* LaH2F [P6_3mc]: LDA (remark: doubtful: it includes the strain energy of another functional's geometry) energy of mixing from LaF3 and LaH3 in the P63/mmc structure 32.95 meV/atom